According to HSE06 with spin-orbit coupling, HgZnSiTe4 [I-4] has a difference between the direct and fundamental band gaps (HSE06+SOC) of 0.04 eV and a HSE06 band gap reduction due to spin-orbit coupling of 0.29 eV.